[r2SCAN] trigonal tantalum hemicarbide (P-3m1, No. 164), bound H–vacancy pair, with the vacancy on the Ta site,, H next to 3 Ta (remark: rough, from a coarse k-mesh): V_rel = -1.6 Å3
[optB88-vdW//r2SCAN+rVV10] a-Si3N4 surface bearing 4.3 NH2 groups and 4.3 NH groups per nm², reaction RuO4 → RuO4* (in which the surface's Si-N bond parts) at a full inhibitor layer of pivalic acid (bound by tBuCOOH + NH2* → C5H9O2* + NH3; 3.4 per nm²), less one molecule per cell,, 1.16 nm² cell (remark: not checked against measurements; from a constrained structure, not a true saddle; its edge-sharing tetrahedra may be unusually reactive; one patch of a glass that a learned potential made; the slab has a lower form): transition-state energy relative to the separated reactants = 5.72 eV, activation barrier from the adsorbed state = 6.54 eV, inhibitor-induced shift in transition-state energy (inhibited minus uninhibited surface, each at its best site) = 5.53 eV
[B3LYP-D4/C-PCM] second transition state in the aqueous oxidation of the Si-Si bond of Si(OH)-Si at a corner of a ten-atom cage cut from silicon and capped with H, as on a (111) face (a cluster model of silicon) by HO2⁻, 3 further explicit waters, etchant at 1 mol/L, multistep oxidation; at this point: Si-O forms, Si-Si breaks, O-O breaks and H transfer: silicon–silicon separation along the bond to the leaving group = 2.559 Å, imaginary-mode frequency νi (magnitude) = 308 1/cm
[HISS] interstitial H in amorphous In-Ga-Zn oxide (In:Ga:Zn = 1:1:2), 162-atom sample no. 3, Fermi level at the conduction band minimum, against ½H2 (remark: a learned potential made the glass; the activation energy is too high, to judge by measurements; the highest saddle's energy is only estimated): E_f + Em (lowest formation energy, long-range migration barrier), q = +1 = 0.61 eV
[HSE06 ΔSCF] HfO2-on-SiO2 dielectric stack on the (001) surface of silicon, O atom (bonded to 2 Si at 1.61 to 1.70 Å with an angle of 160°; 1.7 Å from the defect's centre; at the Si/SiO2 interface at the channel's lower face) at a Si dangling bond (backed by two Si and one O) (charge -1; 0.1 Å into the Si from the Si/SiO2 interface at the channel's lower face) in a stack (remark: atoms' shifts narrowly missed their lab check; one small model of the interface): EB(O 1s, with defect) − EB(O 1s, same atom without defect) = -1.09 eV
[r2SCAN] amorphous indium-zinc oxide (1:3 In:Zn), Zn atom (bonded to 4 O; 2.39 Å from the defect) at interstitial H (charge -1; as a hydroxyl; nearest metals Zn at 2.3 Å, Zn at 2.3 Å, Zn at 2.4 Å, Zn at 2.5 Å and Zn at 2.7 Å) (remark: such values missed their lab check; a learned potential made the glass; it may ionize in a larger cell; metals trap two of the electrons, and in HSE06 such forms are almost never as stable as charge +1; includes a lasting rearrangement of the glass): ⁶⁷Zn quadrupole coupling constant (C_Q) = 14.9 MHz, electric-field-gradient (EFG) asymmetry η = 0.80
[rev-vdW-DF2] the reaction SiCl2I* → SiCl2* + I* on Si-terminated NbSi2(10-12) (remark: not checked against measurements): ΔrE for separately adsorbed species = -0.42 eV
[HSE06 on r2SCAN geometries] amorphous indium-zinc oxide (1:1 In:Zn), O atom (neighbours Zn at 1.97 Å (which has 4 O), In at 2.05 Å (5 O), In at 2.11 Å (6 O); 2.39 Å from the defect) at interstitial H (charge 0; as H on metal; nearest metals Zn at 1.8 Å, Zn at 1.8 Å, In at 2.9 Å, In at 3.0 Å and Zn at 3.2 Å) (remark: a learned potential made the glass; the structure isn't a minimum in HSE06; this form is never the stable one in HSE06): oxygen-17 isotropic hyperfine coupling (HFC) = -23.0 MHz, ¹⁷O hyperfine coupling Axx (smallest-magnitude principal value) = 2.8 MHz, ¹⁷O hyperfine principal value (intermediate in magnitude) = 3.4 MHz, ¹⁷O hyperfine coupling Azz (largest-magnitude principal value) = -75.2 MHz